## FeInGaSe4 (iron indium gallium selenide) (space group I-4)
TM results
remark: doubtful: it includes the strain energy of another functional's geometry
excess enthalpy over a mechanical mixture of I-42m FeIn2Se4 and I-42m FeGa2Se4: -1.440 meV/atom